1. MoAs23Te12Se24 (space group #1): Slack's formula on r2SCAN+rVV10's elastic constants lattice thermal conductivity at 300 K from the Slack model 0.7 W/mK